{"compound": "HfZrO4", "space_group": "Pc", "system": "W_Hf-C_O complex, polar orthorhombic phase, Hf and Zr in alternate (001) planes, charge +1, spin 1/2, on the O site with 2 Hf and 1 Zr at a mean 2.11 Å, about C1 symmetry, nucleus: Hf with 6 O at 2.03 to 2.23 Å and 1 C at 2.36 Å, 2.36 Å from the atom with the most spin", "method": "DD-PBE0 on HSE06 geometries", "remark": "hardly checked against measurements for such a metal; this charge is never the stable one; the isotropic part lacks core polarization", "¹⁷⁷Hf Fermi contact hyperfine interaction [MHz]": -10.1, "¹⁷⁷Hf dipolar HFC A_dip (A∥ = A_iso + 2A_dip) [MHz]": -0.46}
{"compound": "porous OSG (SiCOH) network of composition Si27C18O45H54 with three Si atoms for every two methyl groups", "system": "reaction Si-CH3 + H2S → Si-SH + CH4 of one molecule with one Si-CH3 bond, at one 1.84 Å bond picked as typical, with the attacked Si bonded to O at 1.62, O at 1.62, O at 1.64 and C at 1.84 Å, and the leaving C to H at 1.09, H at 1.09, H at 1.10 and Si at 1.84 Å at angles of 111°, 111° and 111° to the bond", "method": "r2SCAN on r2SCAN+rVV10 geometries", "remark": "barely checked against measurements; the glass is a bond-switching model; probably about 0.2 eV too low, to judge by coupled cluster on molecules", "energy of the transition state with respect to the separated reactants (free molecule and glass) [eV]": 2.44, "E_act with respect to the molecule's most favorable state next to the bond [eV]": 2.58}
{"compound": "amorphous In-Zn oxide (In:Zn = 5:1)", "system": "O atom (bonded to 4 In; to 3 In without the defect; 2.78 Å from the defect) at an O vacancy (charge +2; the missing O was bonded to 4 In; nearest metals In at 2.4 Å, In at 2.4 Å, In at 2.6 Å, In at 2.7 Å and In at 3.6 Å)", "method": "LAK on r2SCAN geometries", "remark": "such values missed their lab check; a learned potential made the glass; the sign means little, as η is near 1", "¹⁷O quadrupole coupling constant (C_Q) [MHz]": -3.99}
{"compound": "fivefold site on the (01-12) surface of GaF3", "system": "ligand transfer F* + HCl → Cl* + HF, which hands Cl to a top Ga atom (originally bonded to 5 F), 2.01 nm² cell", "method": "RPBE//r2SCAN+rVV10", "remark": "not checked against measurements", "energy of the most strongly bound state found relative to the separated reactants [eV]": -0.82}
{"compound": "CH3 adsorbed on Ru(0001) precovered with 1.9 chd per nm²", "system": "1.59 nm² cell, chd: 1,3-cyclohexadiene", "method": "optB88-vdW//rev-vdW-DF2", "remark": "the same calculation in rev-vdW-DF2 missed its lab check on clean surfaces", "adsorption energy E_ads (negative = bound) [eV]": -2.17}
{"compound": "bare MgO(100)", "system": "ligand transfer O* + GeF4 → O-GeF3* + F*, which hands F to a top Mg atom (originally bonded to 5 O), 1.41 nm² cell", "method": "ωB97M-V//r2SCAN+rVV10", "remark": "not checked against measurements; a lower path may exist; the saddle may be that of another motion", "ΔE‡ relative to the adsorbed state [eV]": 2.23, "TS energy relative to separated reactants [eV]": -0.11, "energy barrier for the back reaction [eV]": 0.03}
{"compound": "fourth intermediate in the aqueous cleavage of the Si-O bond of SiF3-OSi(OH)3 (a cluster model of SiO2) by F⁻", "system": "6 further explicit waters, etchant at 1 mol/L, associative path; at this point: adduct", "method": "B3LYP-D4/C-PCM", "Si-O bond distance (bond to the leaving group) [Å]": 1.967}
{"compound": "MoP", "space_group": "P-6m2", "system": "vacancy-mediated germanium diffusion, on P's site, paired with a vacancy of P", "method": "RPBE on r2SCAN geometries", "remark": "not checked against measurements; activation energies built on it missed their lab check", "migration energy in the (001) plane [eV]": 1.80, "upper bound on the migration barrier for three-dimensional diffusion [eV]": 3.86, "E_saddle,max (solute hops) − E_min (solute–vacancy pair) [eV]": 1.70}
{"compound": "missing N atom near the interface of an Al2O3 film on Al0.25Ga0.75N(0001)", "system": "3.5 Å into the Al0.25Ga0.75N from interface 2, the N face, (000-1), of Al0.25Ga0.75N against Al2O3, at a site bonded to 4 Ga", "method": "r2SCAN meta-GGA", "remark": "one site in one model; shallow levels aren't counted", "thermodynamically stable charge state for EF at the Al0.25Ga0.75N valence band maximum [e]": 3, "stable charge state at the CBM of Al0.25Ga0.75N [e]": -1}
{"compound": "SiF3-PH2 in water", "system": "before any attack on the bond shown by the dash", "method": "B3LYP-D4/C-PCM", "Si-P bond distance (bond to the leaving group) [Å]": 2.216}
{"compound": "bare GaN(10-10)", "system": "surface Ga atom (bonded to 3 N, and to Cl of the adsorbate; 0.2 Å below the adsorbate-free surface's top heavy atom; one of 2 alike) beside reacted SiCl4 (split into Cl3Si (on Ga and N) and Cl (on Ga)), coverage 1.01 per nm²", "method": "HSE06 ΔSCF on r2SCAN+rVV10 geometries", "remark": "its lab check passed, but had no case like this; its calibration, in a metal, may not carry over; other products may be lower", "Ga 2p3/2 core ionization energy (relative to the vacuum level of the surface with no adsorbate, calibrated using one experimental peak) [eV]": 1121.98}
{"compound": "amorphous In-Ga oxide (In:Ga = 3:1)", "system": "O atom (bonded to 3 In; 3.12 Å from the defect) at an O vacancy (charge 0; the missing O was bonded to 3 In and 1 Ga; nearest metals In at 1.7 Å, In at 2.0 Å, Ga at 2.4 Å, In at 2.7 Å and In at 3.6 Å)", "method": "r2SCAN meta-GGA", "remark": "such values missed their lab check; a learned potential made the glass", "¹⁷O quadrupole coupling constant (C_Q) [MHz]": 5.06, "EFG asymmetry parameter η": 0.41}
{"compound": "molybdenum interfacial diffusion at the coincidence-lattice interface of Ru(0001) against Ti-terminated TiN(111)", "system": "matched at 16:13 surface cells, rotated by 13.9°, TiN strained by 0.3% and 0.3%", "method": "r2SCAN meta-GGA", "remark": "this method missed its lab check; an idealized interface", "ΔE_seg (reference: most stable solute site in bulk Ru, negative = segregation favored) [eV]": -0.11}
{"compound": "diamond cubic Si", "space_group": "Fd-3m", "system": "Zn_Si-Bi_Si complex, in its lowest form at each charge", "method": "HSE06 hybrid DFT", "(0/−1) defect level above the top of the valence band [eV]": 0.30, "linear pressure coefficient of ε(0/-1) − E_VBM [meV/GPa]": -4, "pressure derivative of the (0/-1) level depth below the conduction-band minimum [meV/GPa]": -14}
{"compound": "Ti(CH3)Cl3 + NH2 → Ti(CH2)Cl3 + NH3 (abstraction, gas phase)", "method": "PW6B95-D3(BJ)//ωB97X-D3(BJ)", "remark": "the same calculation in ωB97M-V missed its lab check on activation energies", "activation enthalpy at 298 K relative to the separated reactants on the doublet surface [kJ/mol]": 18.0}
{"compound": "zinc blende ZnS", "space_group": "F-43m", "system": "Si_S", "method": "r2SCAN meta-GGA", "dNN(Si–S) at q = +4 [Å]": 2.28, "Δr(Si) from the lattice site, q = +4 [Å]": 1.98, "dNN(Si–Zn) at q = -1 [Å]": 2.27, "Δr(Si) from the lattice site, q = -1 [Å]": 0.07}